Calculated properties

With vdW-DF2, we obtain for tetragonal ZnIr3V2 in P4/mmm (under 3 GPa) a theoretical band-gap energy of 0.00 eV.
With HSE06+D3, we obtain for cubic Xe (xenon) in Fm-3m (under 4 GPa) a cell volume per atom of 43.0 Å³ per atom.